[r2SCAN meta-GGA] interstitial-type H defect near the interface of an orthorhombic Hf0.5Zr0.5O2(100) layer on non-crystalline SiO2, 4.1 Å into the orthorhombic Hf0.5Zr0.5O2 from interface 2, bonded to 1 O at charge +1, bonded to 1 Hf + 2 Zr at charge -1 (remark: one site in one model; shallow levels aren't counted; its depth differs with its charge): preferred charge state with E_F at the top of the valence band of orthorhombic Hf0.5Zr0.5O2 = 1 e, lowest-energy charge state with the Fermi level at the conduction-band minimum of orthorhombic Hf0.5Zr0.5O2 = -1 e